DFT results

compound & symmetry & case & functional & remark & interaction energy of the pair (negative for attraction) [eV] \\
\hline
SnBGe$_{10}$ & P1 & middle pair & HSE06 & doubtful: it includes the strain energy of another functional's geometry & -0.026 \\